SCAN run on Cd2Ta2O7 (Fd-3m), +1.5% biaxial strain in the (001) plane finished: computed minimum vertical band gap = 2.824 eV
PET-MAD-S 1.6 (machine-learned potential) run on Sc2Nb2Al3 (P6/mmm) finished: heat of formation = -0.41 eV atom⁻¹
PET-OMAD-S (machine-learned potential) run on KNaNbO₆Sb (No. 216), biaxial ε∥ = +1.5%, (110) plane finished: average volume per atom = 12.7 Å3/atom
DFT-LDA run on Al₄Ir (No. 12), at 10 GPa finished: mean density of states in a window of roughly ±0.2 eV centred on EF = 0.304 states/eV per atom
PBE+D3(BJ) run on MoSSe (P-3m1) finished: arithmetic mean of the Voigt and Reuss shear moduli = 33.74 GPa, aggregate Young's modulus Y (VRH) = 84.41 GPa, second-order elastic constant C11 = 204.5 GPa, second-order elastic constant C12 = 51.65 GPa, second-order elastic constant C13 = 18.61 GPa
PET-MAD-S 1.6 (machine-learned potential) run on PbSe₅Sn₄ (No. 139), biaxial ε∥ = +1.2%, (001) plane finished: strain energy per atom = 3.247 meV/atom, avg. in-plane stress (+ = tension) = 1.454 GPa
SevenNet-0 (machine-learned potential) run on Al₂C₃Hf₅ (No. 166), biaxial ε∥ = -2.4%, (0001) plane finished: average volume per atom = 15.7 Å3/atom
DFT (PBEsol) run on ordered Cd₀.₂Zn₀.₈Se (No. 160) finished: heat of formation = -0.63 eV atom⁻¹